Simulation summary

The reaction O-H* + MoO2Cl2 → O-MoO2Cl* + HCl at a full inhibitor layer of ethanol (bound by EtOH + OH* → C2H5O* + H2O; 3.4 per nm²), less one molecule per cell, on amorphous SiO2 with 4.1 OH per nm² (1.45 nm² cell, gas at 10 Pa) was studied in transition-state theory on ωB97M-V//r²SCAN+rVV10 (remark: not checked against measurements; one patch of a glass that a learned potential made; the slab has a lower form; with estimated vibrations), where its Arrhenius activation energy of the reaction from the adsorbed state (400 °C) equals 0.72 eV, its log10 of the rate constant of the reaction from the adsorbed state in s⁻¹ (400 °C) equals 7.8, its log10 of the reverse rate constant in s⁻¹ (400 °C) equals 8.5, its Arrhenius activation energy of desorption of the gaseous product (400 °C) equals 0.37 eV, its log10 of the rate constant of desorption of the gaseous product in s⁻¹ (400 °C) equals 12.4 and its log10 of the reaction probability per collision (400 °C) equals -4.4.

the gas-phase dissociation InH2Et → InH2 + C2H5 was studied in ωB97M-V//ωB97X-D3(BJ) (remark: not checked against measurements), where its bond dissociation energy at 0 K equals 2.51 eV.

Within r²SCAN+rVV10//rev-vdW-DF2, the reaction BCl* → B* + Cl* on Mo(110) (remark: not checked against measurements) is found to have a reaction energy (each species adsorbed separately) of -0.87 eV.

Within r²SCAN+rVV10, one Li atom on free-standing pristine monolayer 1H-MoTe2 (where it lands) is found to have a Bader charge of Li of 0.90 e and a shortest Li-Te distance of 2.68 Å.

Within transition-state theory on r²SCAN+rVV10 (no better than guessing on published processes), the initial uptake of (2,4-dimethylpentadienyl)(ethylcyclopentadienyl)ruthenium with no inhibitor on clean ruthenium (0001) versus OH-terminated amorphous HfO2 (6.7 OH/nm²) (P_prec = 10 Pa) (remark: this method missed its lab check on sticking probabilities; first steps on ideal surfaces, not a film's selectivity; one patch of a glass that a learned potential made; the limits are for a further step that takes 1 s or no time; this approach missed its lab check on selectivity; uptake on Ru(0001) may be too high) is found to have a lower limit of log10 of the uptake rate on Ru(0001) over that on HfO2 (150 °C) of 0.0 and a upper limit of log10 of the uptake rate on Ru(0001) over that on HfO2 (150 °C) of 6.3.

the reaction W(C2H5)F3* → W(C2H5)F2* + F* on W(110) was studied in r²SCAN+rVV10//rev-vdW-DF2 (remark: the same calculation in rev-vdW-DF2 missed its lab check), where its activation barrier from the adsorbed reactant equals 0.80 eV.

Within ωB97M-V//ωB97X-D3(BJ), the reactant complex of the gas-phase abstraction Ru(EtCp)(dmpd) + OH → Ru(cyclo[C(CHCH3)CHCHCHCH])(dmpd) + H2O (doublet; dmpd: 2,4-dimethylpentadienyl) (remark: not checked against measurements) is found to have an enthalpy at 298 K relative to the separated reactants of -40.1 kJ/mol.

Within DFT (r2SCAN), the recoil ejection of SiCl3 from the surface of H-terminated Si(111) (one H per surface Si) after addition of 3.5 HCl per nm² (recoil group: whole SiCl3, direction: outward normal, surface attachment: 1 Si-Si bond, depth of group's Si below highest atom: 1.10 Å, cell: 1.15 nm², temperature: 0 K) (remark: Bader's method divides the host's own bonds unreliably) is found to have a Bader charge of the kicked Si (before the kick) of 1.90 e and a mean Bader charge of the Si bonded to it (before the kick) of 0.09 e.

Cleavage through a sheet of interstitial H in the (111) plane of Ir (Fm-3m) (hydrogen sheet concentration 3.91/nm², equivalent to 1 in every 4 primitive planar cells, neutral supercell, split at an interlayer distance of 2.22 Å and then relaxed, H on the exposed face) was studied in DFT (r2SCAN), where its work function (of the face with H) equals 5.47 eV.

the reaction SbOBr3(g) + e⁻ → SbOBr2(g) + Br⁻(g) was studied in r²SCAN-D4//ωB97X-D3(BJ) (remark: not checked against measurements), where its thermochemical threshold energy at 0 K equals -1.15 eV.

gaseous Hf(NMe2)3(StBu) was studied in PBE0-D3(BJ), where its shortest Hf-N distance (centre to ligand) equals 2.019 Å, its longest Hf-N distance (centre to ligand) equals 2.036 Å, its Hf-S distance (centre to ligand) equals 2.453 Å, its intrinsic atomic orbital charge on the central Hf equals 1.28 e and its Bader charge on the central Hf equals 2.38 e.

Within HSE06 ΔSCF on r²SCAN+rVV10 geometries, a surface O atom (bonded to 3 Hf, and to Hf of the adsorbate; 1.3 Å below the adsorbate-free surface's top heavy atom) beside intact adsorbed Hf(OMe)4 on hydroxylated monoclinic HfO2(-111), with 2.3 terminal OH and 2.3 bridging OH per nm² (coverage 0.76 per nm²) (remark: its lab check passed, but had no case like this; a bond of the surface opens) is found to have a core-level O 1s binding energy (from the vacuum level of the adsorbate-free surface, calibrated to one measured line) of 535.37 eV and a core-level O 1s binding-energy shift (relative to the substrate's own line) of 0.18 eV.

Within RPBE on rescaled rev-vdW-DF2 geometries, Si-terminated NiSi2(111) with one Si atom in the surface plane replaced by Sn (remark: the same calculation in rev-vdW-DF2 missed its lab check on pure metals) is found to have a substitution energy (Sn taken from solid α-Sn, Si returned to solid Si) of -0.21 eV and a segregation energy (from the like site 4.6 Å deep, negative if this site is favored) of -1.48 eV.

interstitial H in amorphous In-Ga-Zn oxide (In:Ga:Zn = 1:1:4) (mean over O sites bonded to 1 In + 2 Zn) was studied in DFT (r2SCAN) (remark: a learned potential made the glass; not checked against measurements), where its energy relative to the average O site (charge +1) equals -0.31 eV.

α-AuSe (C2/m) (r2SCAN-relaxed structure, b < c < a) was studied in LAK + Boltzmann transport with a constant relaxation time (remark: the same calculation in r2SCAN missed its lab check on Hall coefficients for a constant mean free path; without dispersion, so weakly bound layers or chains may lie too far apart; its Fermi surface is small, so slight doping could change this greatly; a component's sign depends on the scattering that is assumed; so anisotropic that a polycrystal's value can lie far from the mean; numerically unsure, as it hardly conducts in one direction), where its ordinary weak-field Hall coefficient at 295 K (negative if electron-like) (averaged over directions) equals 6.15 ×10⁻¹⁰ m³/C.

H + InCl3 → HCl + InCl2 (abstraction, gas phase) was studied in transition-state theory with Eckart tunneling on ωB97M-V//ωB97X-D3(BJ) (remark: overstated, as the saddle lies below the reactants), where its log10 of the reaction probability per collision (100 °C, high-pressure limit) equals -2.5, its log10 of the reaction probability per collision (200 °C, high-pressure limit) equals -2.4, its log10 of the reaction probability per collision (300 °C, high-pressure limit) equals -2.3 and its log10 of the reaction probability per collision (400 °C, high-pressure limit) equals -2.2.

the adsorbed Ta(HCl)(NH2)Cl3 species on the N-terminated (10-11) facet of ε-phase TaN was studied in optB88-vdW//rev-vdW-DF2 (remark: the same calculation in rev-vdW-DF2 missed its lab check), where its formation energy (against Ta(s), HCl(g), NH3(g) and H2(g)) equals -7.66 eV.

Within PBEsol on r²SCAN+rVV10 geometries, a (111) superlattice of perovskite SrTiO3 and SrZrO3 (1 and 3 cation planes in turn, stress-free, space group P21/c, pseudocubic axes a ≤ b ≤ c) (remark: this method missed its lab check) is found to have an optical permittivity along a of 5.01, an optical permittivity along b of 5.01 and an optical permittivity along c of 5.01.

Within PBEsol on rescaled r²SCAN geometries, a free-standing 2.35 nm diameter [100] nanowire of Al (Fm-3m) (109-atom repeat unit, axial transport at 300 K) (remark: not checked against measurements; the k-mesh may miscount a channel) is found to have a ballistic conductance of 63.2 G₀, a ballistic conductance per cross-sectional area of 1.11 ×10¹⁵ S/m², a ratio to the bulk's ballistic conductance per area of 0.720 and a ratio to the bulk's conductivity (at the same constant relaxation time) of 0.548.

Within HSE06 on r²SCAN geometries, an O atom (of a hydroxyl; neighbours In at 2.17 Å (which has 5 O), In at 2.29 Å (6 O), In at 2.37 Å (6 O); H at 0.986 Å; 0.99 Å from the defect) at interstitial H (charge +1; as a hydroxyl; nearest metals In at 2.5 Å, Ga at 2.7 Å, In at 2.7 Å, In at 2.8 Å and In at 3.1 Å) in amorphous mixed oxide of indium, gallium and zinc in the atomic proportions 2:1:1 (remark: such values missed their lab check; a learned potential made the glass; the sign means little, as η is near 1) is found to have a quadrupole coupling C_Q of ¹⁷O of -5.09 MHz and a field-gradient asymmetry η of 0.97.

Within B2GP-PLYP-D3(BJ)//ωB97X-D3(BJ), gaseous BBr2(SH) (name: dibromo(sulfanyl)borane) (remark: not checked against measurements) is found to have a vertical ionization energy of 10.31 eV, an adiabatic ionization energy of 10.01 eV, an adiabatic electron affinity of 0.46 eV and an anion vertical detachment energy of 1.81 eV.

Within r²SCAN-D4//ωB97X-D3(BJ), the vapor-phase elimination of atomic I from HfOI to give HfO (remark: not checked against measurements) is found to have a bond dissociation energy at 0 K of 3.28 eV.

A Si atom (bonded to 1 Si at 2.33 Å and 3 Ge at 2.41 to 2.42 Å; 2.4 Å into the Si0.25Ge0.75 from the interface) in a stack of relaxed Si0.25Ge0.75(001) capped with SiO2 was studied in HSE06 ΔSCF (remark: atoms' shifts narrowly missed their lab check; one small model of the interface; the alloy is an ordered stand-in; the frozen core made Si's shifts 12% too large in test molecules), where its core-level Si 2p binding-energy shift (relative to the mean line inside the Si0.25Ge0.75) equals -0.01 eV.

Within r²SCAN + Boltzmann transport, Al-terminated θ-CuAl2(110) under a thin melt-quenched SiO2 layer deposited with about 4 extra O atoms per nm² (layer of 43 atoms per nm², mean of 2 samples, cut with its top layer 1.35 Å above the next (Al) layer, termination variant 1, 163 Å² surface cell) (remark: this method missed its lab check on pure metals; a learned potential made the layer) is found to have a diffuseness 1 - p of electron scattering (share of drift momentum lost, 0 if specular) of 0.747, an added resistivity times thickness per surface of a thick film (averaged over current directions) of 9.78 μΩ cm nm, an added resistivity times thickness per surface of a thick film (current along [001]) of 8.84 μΩ cm nm and an added resistivity times thickness per surface of a thick film (current along [1-10]) of 10.73 μΩ cm nm.

the gas-phase dissociative electron attachment e⁻ + AsH2(iPr) → AsH(iPr)⁻ + H was studied in B2GP-PLYP-D3(BJ)//ωB97X-D3(BJ) (remark: not checked against measurements), where its thermochemical threshold energy at 0 K equals 2.02 eV.

the gas-phase reaction Si(NMe2)3(hfac) → Si(NMe2)3 + hfac (hfac: hexafluoroacetylacetonato) was studied in a collision-limit estimate on PBE0-D3(BJ) (remark: not checked against measurements), where its log10 of an upper bound on the high-pressure rate constant in s⁻¹ (200 °C) equals -27.0, its log10 of an upper bound on the high-pressure rate constant in s⁻¹ (300 °C) equals -18.4 and its log10 of an upper bound on the high-pressure rate constant in s⁻¹ (400 °C) equals -12.4.

Within CCSD(T)//PBE0-D3(BJ), the gas-phase reaction CoCl2(OH2) → CoCl2 + H2O is found to have a bond dissociation enthalpy at 298 K of 67.2 kJ/mol.

Within PBE0-D3(BJ)//ωB97X-D3(BJ), gaseous Ga(NEt2)3 (name: tris(diethylamido)gallium) (remark: not checked against measurements) is found to have an adiabatic ionization energy of 6.75 eV, an adiabatic electron affinity of 0.07 eV and an anion vertical detachment energy of 1.11 eV.

Within vdW-DF2, ZrCp(NMe2)3 adsorbed on bare Ru(0001) (intact molecule, surface coverage 0.99 nm^-2) (remark: the same calculation in r2SCAN+rVV10 missed its lab check) is found to have an adsorption energy (negative if bound) of -1.42 eV.

Within r²SCAN + T-matrix and Boltzmann transport, Ba at a substitutional site in cubic diamond (C) (charge state 0, defect concentration 1×10²⁰ cm⁻³, T = 300 K, within the RTA) (remark: this method missed its lab check) is found to have a phonon frequency (below which 50% of the heat is carried) of 12 THz and a phonon mean free path (below which 50% of the heat is carried) of 110 nm.

Ge-doped wurtzite AlN with Ge on 18.8% of cation sites and charge-compensating vacancies on 6.25% of cation sites (zero external stress, random alloy modelled by one Al36Ge9N48 SQS) was studied in r²SCAN+rVV10, where its mean Born effective charge of Al (perpendicular to c) equals 2.57 e, its mean Born effective charge of Al (along c) equals 2.73 e, its mean Born effective charge of Ge (perpendicular to c) equals 3.05 e, its mean Born effective charge of Ge (along c) equals 3.19 e, its mean Born effective charge of N (perpendicular to c) equals -2.50 e and its mean Born effective charge of N (along c) equals -2.64 e.

Within ωB97X-D3(BJ), the gas-phase reaction Si(CH3)3(OCH3) + Si(O)(OSiH3)2 → Si(CH3)3(OSi(OCH3)(OSiH3)2) (second reactant: a molecular model of a silanone, which is an Si=O; surface modeled: silica) is found to have a Hirshfeld charge on the less positive Si at the reaction site in the product of 0.46 e and a Hirshfeld charge on the more positive Si at the reaction site in the product of 0.59 e.